According to r²SCAN+rVV10, tetragonal Hf₀.₅Zr₀.₅O₂:Al,V (P42/nmc, 9.38% Al and 9.38% V relative to all cations) (stress-free, Hf₁₃Zr₁₃Al₃V₃O₆₄ SQS supercell, one configuration) (remark: not checked against measurements; the tetragonal cell is distorted, and is tetragonal only on average) has an average ion-clamped dielectric constant ε_∞ of 4.97.
According to DFT-HSE06, a regular Ge-Ge bond near the nitrided GeO₂/Ge(001) interface (at a depth of 0.1 Å in amorphous GeO₂ from interface 2, with 3 Ge and 1 O nearest neighbors) (remark: one site in one model) has a net spin magnetic moment in charge state 0 of 0.00 μB and a shortest distance across the site, Ge-Ge (charge state 0) of 2.42 Å.